Rb$_2$TeCl$_4$Br$_2$ in No. 139 was studied in HSE06 hybrid DFT, where its calculated direct band gap equals 3.310 eV and its m$_h$* (harmonic average over directions) equals 1.357 m_0.

CaN$_6$ in No. 70 (-3.6% biaxial strain parallel to (100), zero out-of-plane strain) was studied in LMBJ, where its calculated direct band gap equals 4.628 eV.

BiBr$_2$I in No. 12 was studied in HSE06+D3, where its calculated direct band gap equals 3.321 eV, its Hill shear modulus equals 3.96 GPa, its E$_{Hill}$ equals 10.31 GPa and its polycrystalline Poisson's ratio ν (Hill average) equals 0.301.

Al$_6$NP$_4$As in No. 156 was studied in evGW0@r2SCAN, where its calculated direct band gap equals 1.363 eV.